First-principles data

Within RPBE//r²SCAN+rVV10, the reaction NH3(g) → NH2* + H* (dissociative adsorption; NH2 goes to the Si adatom and H to the Si rest atom) at an adatom and the nearest rest atom (bare Si and bare Si) on clean Si(111)-2×2 with adatoms (lateral cell size 1.54 nm²) (remark: r2SCAN+rVV10 missed its lab check on barriers; a spin crossing wasn't calculated; the surface has already gained unpaired spins) is found to have a ΔE‡ relative to the adsorbed reactants of 0.57 eV.